Computed values

## HfI₄ + (CH₃)₂NNH₂ → Hf(CH₃N(CH₃)NH)I3 + HI (protonolysis, gas phase)
ωB97X-D3(BJ) results
entropy of the singlet transition state for step 1 of 2 relative to the separated reactants at 298 K and 1 bar: -181.3 J/(mol K)
change in zero-point energy from the free reactants to the transition state of step 1 of 2 on the singlet surface: 2.4 kJ/mol